| crystal | space group | case | theory | remark | specific surface energy [J/m2] |
|---|---|---|---|---|---|
| NbPdTi₂ | P4/mmm | (110) surface plane, 6.7-Å-thick slab | SOGGA | doubtful: it includes the strain energy of another functional's geometry | 2.3 |